Computed values

compound, space group, method, remark, structural energy difference relative to the Amm2 form [meV/atom]
rhombohedral barium titanate, R3m, WC, doubtful: it includes the strain energy of another functional's geometry, -0.01